| formula | case | functional | remark | activation energy of the reaction from the adsorbed state, from the local Arrhenius slope at 250 °C [eV] | base-10 logarithm of the unimolecular rate constant from the adsorbed state in s⁻¹ at 250 °C | common logarithm of the rate coefficient for the reverse process (per second) at 250 °C | log10 of the reactive uptake coefficient at 250 °C |
|---|---|---|---|---|---|---|---|
| α-cristobalite SiO2(101) with 4.9 Cl per nm² | reaction Cl* + aniline → NHPh* + HCl, 1.63 nm² cell, gas at 10 Pa | transition-state theory on optB88-vdW//r2SCAN+rVV10 | r2SCAN+rVV10 missed its lab check on sticking probabilities | 1.09 | 0.4 | 1.7 | -11.7 |